{"formula": "freestanding (001) film of orthorhombic TiO2 (brookite, space group Pbca) with a thickness of 6 cation layers", "case": "indices referred to a 9.2 × 5.4 × 5.1 Å cell, 2 O adsorbed as peroxide per 50 Å² surface cell on each side", "xc": "r2SCAN+rVV10", "remark": "not checked against measurements", "specific surface energy (mean of both faces, relative to the crystal and free O2 at 0 K) [J/m2]": 1.64, "chemisorption energy per O from O2 as a peroxo species on the bare film (negative when favoured) [eV]": 0.361, "size of the vacuum-level shift from one face to the other [eV]": 0.08, "change in ionization potential relative to the bare film (from the bulk VBM, averaged over both surfaces) [eV]": 0.23}
{"formula": "IrSi", "sg": "Pnma", "case": "(011) surface, outer planes as cut: Ir2/Ir2/Si2/Si2 at depths of 0.0/0.3/1.1/2.1 Å, axes: 5.6 × 3.3 × 6.3 Å", "xc": "RPBE//rev-vdW-DF2", "remark": "not checked against measurements", "specific surface energy (at mid-range chemical potentials) [J/m2]": 2.46}
{"formula": "m-ZrO2 (110) slab in vacuum (P21/c, 8 cation layers)", "case": "+3% in-plane biaxial strain, unpassivated", "xc": "r2SCAN on r2SCAN+rVV10 geometries", "remark": "not checked against measurements", "specific surface energy (mean of both faces, relative to the equally strained crystal) [J/m2]": 1.40, "energy with respect to strain-free monoclinic bulk (P21/c) [meV per cation]": 495.3, "energy of the equally strained parent crystal relative to the unstrained bulk monoclinic (P21/c) phase [meV per cation]": 48.9, "size of the vacuum-level shift from one face to the other [eV]": 0.00}
{"formula": "a free-standing (010) film of 7 cation layers cut from polar orthorhombic (Pca21) HfO2", "case": "polar axis c, bare", "xc": "HSE06 on r2SCAN+rVV10 geometries", "remark": "not checked against measurements", "specific surface energy (mean of both faces) [J/m2]": 1.97, "energy with respect to the bulk monoclinic (P21/c) phase [meV per cation]": 534.1, "ΔE_bulk of the parent phase relative to the m-phase (P21/c) [meV per cation]": 72.4, "size of the vacuum-level shift from one face to the other [eV]": 0.24}
{"formula": "m-Hf0.5Zr0.5O2 (001) slab in vacuum (P21/c, 6 cation layers)", "case": "alternating planes of hafnium and zirconium, oxygen atoms added as peroxide, 1 on each face per 27 Å² cell", "xc": "HSE06 on r2SCAN+rVV10 geometries", "remark": "not checked against measurements", "specific surface energy (mean of both faces, relative to the crystal and free O2 at 0 K) [J/m2]": 1.69, "energy above the monoclinic bulk (space group P21/c), with O2 referenced to the free molecule at 0 K [meV per cation]": 467.3, "ΔE_bulk of the parent phase relative to the m-phase (P21/c) [meV per cation]": 0.1, "chemisorption energy per O from O2 as a peroxo species on the bare film (negative when favoured) [eV]": 0.245, "size of the vacuum-level shift from one face to the other [eV]": 0.34, "change in ionization potential relative to the bare film (from the bulk VBM, averaged over both surfaces) [eV]": 0.06}
{"formula": "NiSi", "sg": "Pnma", "case": "(110) surface, outer planes as cut: Si/Ni2/Si/Si at depths of 0.0/0.5/1.0/1.4 Å, axes: 5.2 × 3.4 × 5.6 Å", "xc": "rev-vdW-DF2", "remark": "not checked against measurements", "specific surface energy [J/m2]": 2.09}
{"formula": "CoSi2", "sg": "Fm-3m", "case": "(331) surface, outer planes as cut: Co/Si/Si/Co at depths of 0.0/0.3/0.9/1.2 Å", "xc": "RPBE//rev-vdW-DF2", "remark": "not checked against measurements", "specific surface energy (at mid-range chemical potentials) [J/m2]": 2.00}
{"formula": "free-standing (110) film of 7 cation layers cut from zinc blende (F-43m) AlN", "case": "pristine surface, indexed using lattice parameters 4.4, 4.4 and 4.4 Å", "xc": "one-shot HSE06 on r2SCAN+rVV10 orbitals and geometries", "remark": "not checked against measurements", "specific surface energy (mean of both faces) [J/m2]": 2.46, "total energy with respect to the bulk wurtzite structure (space group P63mc) [meV per cation]": 642.2, "energy of the crystal that it was cut from relative to the bulk wurtzite (P63mc) phase [meV per cation]": 51.4}
{"formula": "a free-standing (11-20) film of 6 cation layers cut from α (corundum, R-3c) Al2O3", "case": "indexed on a 4.8 × 4.8 × 13.0 Å cell, with 1 × (O added as a peroxide) on each face per 36 Å² cell", "xc": "r2SCAN+rVV10", "remark": "not checked against measurements", "specific surface energy (mean of both faces, relative to the crystal and free O2 at 0 K) [J/m2]": 2.62, "energy relative to bulk corundum (α phase, R-3c) and isolated O2 at 0 K [meV per cation]": 483.4, "chemisorption energy per O from O2 as a peroxo species on the bare film (negative when favoured) [eV]": 0.181, "size of the vacuum-level shift from one face to the other [eV]": 0.00, "change in ionization potential relative to the bare film (from the bulk VBM, averaged over both surfaces) [eV]": 0.14}
{"formula": "W", "sg": "Im-3m", "case": "(320) surface, unreconstructed, vicinal to (110)", "xc": "RPBE on rescaled PBEsol geometries", "remark": "not checked against measurements", "specific surface energy [J/m2]": 3.42, "experimental value": "W (Im-3m): mean surface energy = 2.8 J/m² (solid-vapor surface)"}
{"formula": "Rh", "sg": "Fm-3m", "case": "(11 -1 1) surface, unreconstructed, vicinal to (100)", "xc": "LDA on rescaled PBEsol geometries", "remark": "not checked against measurements", "specific surface energy [J/m2]": 3.12}
{"formula": "(11-20) slab in vacuum with 3 cation layers cleaved from bulk wurtzite GaN (space group P6_3mc)", "case": "uncovered surfaces", "xc": "PBEsol on r2SCAN+rVV10 geometries", "remark": "not checked against measurements", "specific surface energy (mean of both faces) [J/m2]": 1.96, "total energy with respect to the bulk wurtzite structure (space group P63mc) [meV per cation]": 1163.8, "size of the vacuum-level shift from one face to the other [eV]": 0.00}
{"formula": "free-standing (100)-cut membrane of rutile-structured SnO2 (P42/mnm) comprising 3 cationic layers", "case": "uncovered surfaces", "xc": "one-shot HSE06 on r2SCAN+rVV10 orbitals and geometries", "remark": "not checked against measurements", "specific surface energy (mean of both faces) [J/m2]": 1.34, "relative energy with respect to the bulk rutile phase (P42/mnm) [meV per cation]": 848.7}
{"formula": "cubic RuAl", "sg": "Pm-3m", "case": "(2 2 -1) face, unreconstructed vicinal with (110) terraces, next-to-lowest-energy edge termination in PBEsol with chemical potentials halfway between their limits, least coordinated site 7-coordinate Ru, 0.5 Al missing per repeat compared with bulk and terraces", "xc": "PBEsol", "remark": "not checked against measurements", "specific surface energy (chemical potentials midway between the pure elements' limits) [J/m2]": 3.39}
{"formula": "a free-standing (110) film of 10 cation layers cut from rock salt (Fm-3m) MgO", "case": "bare", "xc": "one-shot HSE06 on r2SCAN+rVV10 orbitals and geometries", "remark": "not checked against measurements", "specific surface energy (mean of both faces) [J/m2]": 2.41, "energy relative to the bulk rock salt (Fm-3m) phase [meV per cation]": 372.9}
{"formula": "(10-10) slab in vacuum with 6 cation layers cleaved from bulk wurtzite ZnO (space group P6_3mc)", "case": "(2×1) surface cell, 2 × (O → NH) substitution per face per 34 Å²", "xc": "one-shot HSE06 on r2SCAN+rVV10 orbitals and geometries", "remark": "not checked against measurements; unsure, as the film's gap is nearly or fully closed in r2SCAN+rVV10", "specific surface energy (mean of both faces, relative to the crystal and free NH3 and H2O at 0 K) [J/m2]": 1.45, "energy relative to the bulk wurtzite (P63mc) phase and free NH3 and H2O at 0 K [meV per cation]": 254.1, "surface functionalization energy per O replaced by NH (from the bare film, reactant NH3, byproduct H2O, negative if downhill) [eV]": 0.467}
{"formula": "tetragonal Pt2Si(101)", "sg": "I4/mmm", "case": "outer planes as cut: Pt/Si/Pt/Pt at depths of 0.0/0.8/1.7/3.3 Å, axes: 4.0 × 4.0 × 6.0 Å", "xc": "rev-vdW-DF2", "remark": "not checked against measurements", "specific surface energy [J/m2]": 1.49}
{"formula": "Rh2Si", "sg": "Pnma", "case": "(101) surface, outer planes as cut: Si/Rh/Rh/Rh at depths of 0.0/0.2/0.5/0.7 Å, number 2 by rising energy of 2 such terminations, which differ deeper down, axes: 5.5 × 3.9 × 7.4 Å", "xc": "RPBE//rev-vdW-DF2", "remark": "not checked against measurements", "specific surface energy [J/m2]": 1.88}
{"formula": "tetragonal ZrAl3(101)", "sg": "I4/mmm", "case": "outer planes as cut: Al/Al/Zr/Al at depths of 0.0/0.5/1.0/1.5 Å, axes: 4.0 × 4.0 × 17.3 Å", "xc": "r2SCAN+rVV10//rev-vdW-DF2", "remark": "not checked against measurements", "specific surface energy (at mid-range chemical potentials) [J/m2]": 1.92}
{"formula": "cubic RuSi(110)", "sg": "Pm-3m", "xc": "optB88-vdW//rev-vdW-DF2", "remark": "not checked against measurements", "specific surface energy [J/m2]": 1.64}
{"formula": "orthorhombic ZrSi2(110)", "sg": "Cmcm", "case": "outer planes as cut: Zr/Zr/Si/Si at depths of 0.0/0.8/1.3/2.0 Å, axes: 3.7 × 14.8 × 3.7 Å", "xc": "r2SCAN+rVV10//rev-vdW-DF2", "remark": "not checked against measurements", "specific surface energy (at mid-range chemical potentials) [J/m2]": 2.98}
{"formula": "a free-standing (001) film of 6 cation layers cut from β (C2/m) Ga2O3", "case": "indexed on a 12.2 × 3.0 × 5.8 Å cell, 2×1 cell, with 2 NH3 taken up on each face per 37 Å² cell", "xc": "PBEsol on r2SCAN+rVV10 geometries", "remark": "not checked against measurements", "specific surface energy (mean of both faces, relative to the crystal and free NH3 at 0 K) [J/m2]": 0.03, "energy relative to the bulk β (C2/m) phase and free NH3 at 0 K [meV per cation]": 5.9, "binding energy per adsorbed NH3 relative to the pristine film (negative for favorable binding) [eV]": -1.613}
{"formula": "NiSi2(113)", "case": "fluorite structure, unreconstructed, terrace ending in a whole Si-Ni-Si layer, vicinal to (111), lowest-energy edge termination in PBEsol at midway chemical potentials, whose least coordinated atom is Si with 5 neighbours, stoichiometric", "xc": "r2SCAN+rVV10 on rescaled PBEsol geometries", "remark": "not checked against measurements", "specific surface energy [J/m2]": 1.61}